With optB88-vdW//rev-vdW-DF2, we obtain for CH₂CHCCH* → CH₂CHCC* + H* on Si/Ti-terminated Ti₅Si₃(0001) (remark: the same calculation in rev-vdW-DF2 missed its lab check; the program warned about an electronic state) an E_TS − E_IS, with the adsorbed reactant as initial state of 1.46 eV and a transition-state energy relative to the gas-phase reactant of -3.08 eV.
With RPBE//rev-vdW-DF2, we obtain for the reaction Ru(PhEt)(chd)* → Ru(chd)* + PhEt* on Ru(10-11) (PhEt: ethylbenzene, chd: 1,3-cyclohexadiene) (remark: an adsorbed state has a lower form, perhaps behind a barrier; the path may rise further; only an estimate, as no saddle converged) an E_TS − E_IS, with the adsorbed reactant as initial state of 1.13 eV.
Calculations on the reaction Zr(CH3)Cp2* → Zr(CH3)(Cp)* + (Cp)* on Al-terminated D023-ZrAl3(110) with optB88-vdW//rev-vdW-DF2 (remark: the same calculation in rev-vdW-DF2 missed its lab check; the barrier may be far too high, as the path may not begin at the reactant's lowest pose) yield an E_TS − E_IS, with the adsorbed reactant as initial state of 0.87 eV.
Calculations on the reaction Ir(hfac)(CO)2* → Ir(CO)2* + hfac* on Ir(111) precovered with 6.2 CH3 per nm² (1.61 nm² cell, hfac: hexafluoroacetylacetonate) with RPBE//rev-vdW-DF2 (remark: the barrier may be too high, as the path starts above the reactants' lowest state; the reactant is unbound in this method, so this means little) yield an E_TS − E_IS, with the adsorbed reactant as initial state of 3.28 eV.
With optB88-vdW//rev-vdW-DF2, we obtain for *RhCl(CO)₂ → *RhCl(CO) + *CO on RhAl(110) (Al/Rh-terminated, Rh precoverage 15.8 nm⁻²) (1.01 nm² cell) (remark: the same calculation in rev-vdW-DF2 missed its lab check on clean surfaces' barriers; the surface itself rearranges) an E_TS − E_IS, with the adsorbed reactant as initial state of 0.20 eV and a transition-state energy relative to the gas-phase reactant of -3.81 eV.
With optB88-vdW//rev-vdW-DF2, we obtain for the decomposition of surface-bound HCOOH to surface-bound CHOH and O on Mo(321) with 5.4 coadsorbed I atoms per nm² (1.11 nm² cell) (remark: the same calculation in rev-vdW-DF2 missed its lab check on clean surfaces' barriers; the layer rearranges into a higher form than its reference, and a lower one may exist) an E_TS − E_IS, with the adsorbed reactant as initial state of 0.17 eV, a reverse barrier referenced to the products adsorbed separately of 1.14 eV and an E_TS(covered) − E_TS(clean), both relative to the gas phase of 1.04 eV.
With optB88-vdW//rev-vdW-DF2, we obtain for the dissociation of SiH₂I* into SiHI* and H* on the Si-terminated HfSi(210) surface (lattice parameters b < c < a) (remark: the same calculation in rev-vdW-DF2 missed its lab check; the barrier may be far too high, as the path may not begin at the reactant's lowest pose) an E_TS − E_IS, with the adsorbed reactant as initial state of 0.52 eV.
Calculations on the reaction Si(CH3)2(N(C(CH3)(NCH(CH3)2))(CH(CH3)2))* → iPr-amd* + Si(CH3)2* on Co(0001) (iPr-amd: N,N'-diisopropylacetamidinate) with RPBE//rev-vdW-DF2 yield an E_TS − E_IS, with the adsorbed reactant as initial state of 0.75 eV.
Calculations on (CH₃)₃CN* → CH₃C(CH₂)(CH₃)N* + H* on N-precovered, Si-terminated tetragonal MoSi₂(112) (7.3 N/nm²) (1.24 nm² cell) with rev-vdW-DF2 (remark: this method missed its lab check on clean surfaces' barriers; the surface itself rearranges; an adsorbed state may be short-lived; the layer has a lower arrangement that the search missed; may include a further rebuilding of the surface) yield an E_TS − E_IS, with the adsorbed reactant as initial state of 1.76 eV.
Calculations on the reaction Al(iPr-amd)(C2H5)2* → Al(C2H5)2* + iPr-amd* on Al/Cu-terminated θ-CuAl2(101) (iPr-amd: N,N'-diisopropylacetamidinate) with RPBE//rev-vdW-DF2 (remark: the reactant is unbound in this method, so this means little) yield an E_TS − E_IS, with the adsorbed reactant as initial state of 0.17 eV.
With r2SCAN+rVV10//rev-vdW-DF2, we obtain for CCCHCHCO(a) → CHCHCC(a) + CO(a) on the rhodium (100) surface (remark: the same calculation in rev-vdW-DF2 missed its lab check) an E_TS − E_IS, with the adsorbed reactant as initial state of 0.66 eV.
With RPBE//rev-vdW-DF2, we obtain for the reaction HI* → H* + I* on Al-terminated Al3Ta(110) precovered with 6.5 I per nm² (1.4 nm² cell) (remark: the layer has a lower arrangement that the search missed) an E_TS − E_IS, with the adsorbed reactant as initial state of 1.27 eV and a transition-state energy relative to the gas-phase reactant of 1.32 eV.
Calculations on CH₃CH₂CH(ads) → CH₃CH₂C(ads) + H(ads) on Si-terminated Mo₅Si₃(110) with r2SCAN+rVV10//rev-vdW-DF2 (remark: the same calculation in rev-vdW-DF2 missed its lab check) yield an E_TS − E_IS, with the adsorbed reactant as initial state of 0.55 eV.
With RPBE//rev-vdW-DF2, we obtain for the reaction SiCl4* → SiCl3* + Cl* on Ni-terminated δ-Ni2Si(100) (axes b < a < c) precovered with 13.4 Si per nm² (1.05 nm² cell) (remark: the saddle is mainly another motion than the bond's breaking; the reactant is unbound in this method, so this means little) an E_TS − E_IS, with the adsorbed reactant as initial state of 0.80 eV.
With optB88-vdW//rev-vdW-DF2, we obtain for the reaction Ti(C6H6)2* → Ti(cyclo[CCHCHCHCHCH])(C6H6)* + H* on Si-terminated C54-TiSi2(111) precovered with 3.9 N(CH3)2 per nm² (1.82 nm² cell) (remark: the same calculation in rev-vdW-DF2 missed its lab check on clean surfaces' barriers; the surface itself rearranges; the layer rearranges into a higher form than its reference, and a lower one may exist; the search may have missed a lower arrangement of the layer) an E_TS − E_IS, with the adsorbed reactant as initial state of 1.76 eV and a transition-state energy relative to the gas-phase reactant of 1.04 eV.
Calculations on CCHCO(a) → CHC(a) + CO(a) on the platinum (111) surface with r2SCAN+rVV10//rev-vdW-DF2 (remark: the same calculation in rev-vdW-DF2 missed its lab check) yield an E_TS − E_IS, with the adsorbed reactant as initial state of 0.86 eV.